Relaxed structures from a DFT study of the etch step (*Si)2SnCl2 + HCl(g) → (*Si)SnCl3 + *SiH (HCl breaking the Sn-Si back bond; once the site has reacted with 1 Cl2; Sn in place of the reacting Si atom) on Si(100)-(2×1), with one Cl on each dimer atom

They can include metastable forms, forms that only their symmetry keeps from distorting, and reference structures, such as a clean host or a free molecule. Many lattices were held, and may come from another functional. Learned potentials proposed many of the starting structures, and made any amorphous part.

A slab (11 Cl, 17 H, 55 Si and 1 Sn atoms), relaxed in r2SCAN+rVV10 with the first 32 atoms held:
84
Lattice="10.8715 0 0 0 10.8715 0 0 0 27.5" pbc="T T F"
H 0.81 0.81 6
H 6.24 0.8 6
H 1.91 1.91 6
H 7.35 1.91 6
H 3.52 3.52 6
H 8.96 3.52 6
H 4.63 4.63 6
H 10.07 4.63 6
H 0.8 6.24 6
H 6.24 6.24 6
H 1.91 7.35 6
H 7.35 7.35 6
H 3.52 8.96 6
H 8.96 8.96 6
H 4.63 10.07 6
H 10.07 10.07 6
Si 0 0 6.93
Si 5.44 0 6.93
Si 2.72 2.72 6.93
Si 8.15 2.72 6.93
Si 0 5.44 6.93
Si 5.44 5.44 6.93
Si 2.72 8.15 6.93
Si 8.15 8.15 6.93
Si 4.08 1.36 8.29
Si 9.51 1.36 8.29
Si 1.36 4.08 8.29
Si 6.79 4.08 8.29
Si 4.08 6.79 8.29
Si 9.51 6.79 8.29
Si 1.36 9.51 8.29
Si 6.79 9.51 8.29
Si 8.137 0.007 9.645
Si 5.438 2.704 9.647
Si 10.869 2.739 9.646
Si 8.191 5.404 9.642
Si 2.679 5.458 9.65
Si 0.021 8.108 9.641
Si 5.425 8.171 9.637
Si 2.723 0.015 9.652
Si 4.059 4.093 10.935
Si 6.837 6.807 10.907
Si 9.523 9.485 10.918
Si 1.365 1.406 10.99
Si 4.071 9.526 11.026
Si 6.791 1.365 11.051
Si 9.548 4.073 11.074
Si 1.325 6.761 11.103
Si 5.448 5.465 12.188
Si 10.865 10.848 12.237
Si 8.194 8.121 12.274
Si 8.183 2.706 12.422
Si 2.723 2.796 12.358
Si 2.706 8.173 12.389
Si 5.43 10.866 12.425
Si 10.834 5.414 12.578
Si 6.783 4.178 13.612
Si 4.115 6.766 13.601
Si 9.461 1.168 13.694
Si 3.996 1.382 13.705
Si 6.817 9.411 13.665
Si 1.298 9.534 13.689
Si 1.263 3.886 13.892
Si 9.411 6.825 13.868
H 3.258 5.692 14.156
Si 2.226 0.425 14.925
Si 0.372 1.96 14.927
Si 5.4 2.829 14.887
Si 5.84 7.683 14.886
Si 8.595 10.243 14.943
Si 7.496 5.963 14.983
Si 10.387 8.669 14.951
Cl 6.552 1.727 16.145
Cl 4.512 4.154 16.212
Sn 1.761 4.891 16.299
Cl 2.722 7.011 16.544
Cl 10.361 5.387 16.586
Cl 5.521 8.413 16.775
Cl 2.811 0.044 16.852
Cl 10.678 2.092 16.898
Cl 0.009 8.594 16.933
Cl 7.431 5.491 16.987
Cl 8.296 10.391 16.975
Cl 2.17 3.984 18.412

A slab (11 Cl, 17 H, 55 Si and 1 Sn atoms), relaxed in r2SCAN+rVV10 with the first 32 atoms held:
84
Lattice="10.8715 0 0 0 10.8715 0 0 0 27.5" pbc="T T F"
H 0.81 0.81 6
H 6.24 0.8 6
H 1.91 1.91 6
H 7.35 1.91 6
H 3.52 3.52 6
H 8.96 3.52 6
H 4.63 4.63 6
H 10.07 4.63 6
H 0.8 6.24 6
H 6.24 6.24 6
H 1.91 7.35 6
H 7.35 7.35 6
H 3.52 8.96 6
H 8.96 8.96 6
H 4.63 10.07 6
H 10.07 10.07 6
Si 0 0 6.93
Si 5.44 0 6.93
Si 2.72 2.72 6.93
Si 8.15 2.72 6.93
Si 0 5.44 6.93
Si 5.44 5.44 6.93
Si 2.72 8.15 6.93
Si 8.15 8.15 6.93
Si 4.08 1.36 8.29
Si 9.51 1.36 8.29
Si 1.36 4.08 8.29
Si 6.79 4.08 8.29
Si 4.08 6.79 8.29
Si 9.51 6.79 8.29
Si 1.36 9.51 8.29
Si 6.79 9.51 8.29
Si 5.45 2.715 9.647
Si 8.168 5.417 9.641
Si 2.694 5.46 9.646
Si 0.029 8.132 9.644
Si 5.422 8.159 9.645
Si 2.745 10.834 9.632
Si 8.134 0.024 9.653
Si 10.843 2.733 9.652
Si 1.349 1.315 10.903
Si 4.046 4.069 10.935
Si 6.809 6.799 10.941
Si 9.525 9.508 10.926
Si 6.801 1.394 11.073
Si 9.482 4.079 11.075
Si 1.354 6.785 11.085
Si 4.084 9.494 11.066
Si 2.672 2.683 12.213
Si 5.419 5.438 12.239
Si 8.192 8.153 12.265
Si 10.864 10.867 12.273
Si 5.447 0.011 12.422
Si 8.116 2.764 12.525
Si 10.845 5.423 12.454
Si 2.694 8.169 12.491
Si 4.396 6.999 13.642
Si 3.978 1.372 13.656
Si 9.633 1.378 13.743
Si 1.383 3.993 13.664
Si 7.016 9.634 13.666
Si 6.647 4.206 13.793
Si 9.47 6.836 13.768
Si 1.295 9.57 13.779
H 2.521 4.763 14.166
Si 6.157 7.906 14.878
Si 10.325 8.682 14.934
Si 2.217 0.507 14.954
Si 0.554 2.244 14.976
Si 7.638 6.004 14.974
Si 8.763 10.466 14.963
Si 5.196 2.785 15.056
Cl 4.047 5.835 15.381
Cl 6.621 1.704 16.037
Cl 0.733 5.633 16.068
Cl 3.924 3.211 16.631
Sn 2.26 7.555 16.684
Cl 5.579 8.462 16.782
Cl 2.71 0.049 16.908
Cl 10.862 2.527 16.925
Cl 7.985 5.501 16.932
Cl 10.559 8.449 17.028
Cl 8.468 10.628 17.002
Cl 2.663 6.781 18.893
